DFT results

Sc3In (Pm-3m), neutral Sc vacancy, 32-atom cell, Sc-rich
functional: GGA-PBEsol
defect formation energy: 1.37 eV

K2TeBr4I2 (C2/m), (001) surface, 19.3 Å film
functional: r²SCAN
ionization energy: 6.14 eV

CaTeMoO6 (P-421m)
functional: r2SCAN+rVV10
median photon energy of the optical transitions: 7.298 eV

EuIn2Ir4Ge4 (I-42m), (100) surface, 10.4 Å film
functional: GGA-PBEsol
surface formation energy: 2.00 J/m^2